First-principles data

With DD-RSH-CAM, we obtain for Tl2PbI3Cl (Cm) a calculated bandgap energy of 3.45 eV. With DFT-HSE06, we obtain for Ti3Zn2NiInAl2 (#38) an atomic volume of 15.4 Å³/atom. Calculations on Mn2Ge (#194) (+4.5% shear strain between [0001] and [11-20]) with OFR2 yield a density of electronic states g(E) within roughly 0.2 eV on either side of the Fermi level of 0.731 states/eV per atom, an electron spin polarization in an energy window around E_F of -13.09 %, a largest single-site spin moment (m_max) of 2.635 μ_B, a strain energy of 3.192 meV atom⁻¹ and a shear stress of 1.726 GPa. Calculations on InSn (#123) (at 2 GPa) with DFT-PBEsol yield a volume change of -3.598 %.